SiH2I adsorption on the Ru/Si-terminated CsCl-type RuSi(110) surface bearing 12.3 F per nm², slab cell with a surface area of 0.97 nm² by rev-vdW-DF2 (remark: the surface itself rearranges; the layer rearranges into a lower form than its reference; an adsorbed state may be short-lived; the layer has a lower arrangement that the search missed; may include a further rebuilding of the surface) -> minimum adsorbate–surface Si–Ru distance 2.33 Å, shortest bond from adsorbate Si to surface Si 2.60 Å, minimum adsorbate–surface H–Ru distance 1.64 Å, minimum adsorbate–surface I–Ru distance 2.92 Å, minimum adsorbate–surface I–Si distance 2.95 Å, maximum Si-H bond length within the adsorbate 1.90 Å